Calculated properties

HSE06 run on Sr2NbO4 [I4/mmm], at 5 GPa finished: theoretical bandgap = 0.00 eV
r2SCAN run on palladium monogermanide [P4/nmm] finished: in-plane ρ_0 × λ (⊥ c) = 18.43 10⁻¹⁶ Ω m², c-axis resistivity–mean free path product = 14.03 10⁻¹⁶ Ω m²